PBE+D3(BJ) gives orthorhombic BiSeCl (Pnma, #62) (+1.12% [010]/[001] shear strain) a direction-averaged hole mass m$_h$ (harmonic mean) of 1.101 m_0, an E$_{strain}$ of 0.251 meV atom⁻¹ and a σ$_{shear}$ of 0.226 GPa.
r²SCAN gives hexagonal RuTiP (P-62m, #189) an electronic density of states near the Fermi level (within about 0.2 eV) of 0.702 states/eV per atom.